Within r²SCAN, SiCO4 in P21 is found to have a mean distance between the carbon site and the 4 closest atoms of 1.381 Å.